First-principles data

formula, space group, case, functional, remark, surface energy [J/m²]
(100)-oriented LuZnSn₂ surface, P4/nmm, 4.3 Å film, DFT (LDA), doubtful: it includes the strain energy of another functional's geometry, 0.96